{"formula": "tetragonal BaNd2MnS5", "sg": "No. 140", "xc": "r²SCAN", "remark": "without LO-TO splitting", "highest phonon wavenumber at q = 0 (without LO–TO splitting) [cm⁻¹]": 387}
{"formula": "Cd4SeS3", "sg": "R3m", "xc": "r²SCAN+rVV10", "remark": "without LO-TO splitting", "highest phonon wavenumber at q = 0 (without LO–TO splitting) [cm⁻¹]": 298}
{"formula": "orthorhombic Zn3BeO4", "sg": "No. 31", "xc": "r²SCAN", "remark": "without LO-TO splitting", "highest phonon wavenumber at q = 0 (without LO–TO splitting) [cm⁻¹]": 721}
{"formula": "monoclinic La4FeOS6", "sg": "No. 8", "xc": "r²SCAN", "remark": "without LO-TO splitting", "highest phonon wavenumber at q = 0 (without LO–TO splitting) [cm⁻¹]": 406}
{"formula": "tetragonal Ag3Ga3SiSe8", "sg": "No. 81", "xc": "r²SCAN+rVV10", "remark": "without LO-TO splitting", "highest phonon wavenumber at q = 0 (without LO–TO splitting) [cm⁻¹]": 431}
{"formula": "BaLa2F8", "sg": "C2/m", "xc": "r²SCAN", "remark": "without LO-TO splitting", "highest phonon wavenumber at q = 0 (without LO–TO splitting) [cm⁻¹]": 407}
{"formula": "triclinic V6O7F5", "sg": "No. 1", "xc": "r²SCAN+U", "remark": "without LO-TO splitting", "highest phonon wavenumber at q = 0 (without LO–TO splitting) [cm⁻¹]": 708}
{"formula": "tetragonal CsNi(CN)2Cl", "sg": "No. 139", "xc": "r²SCAN", "remark": "without LO-TO splitting", "highest phonon wavenumber at q = 0 (without LO–TO splitting) [cm⁻¹]": 2229}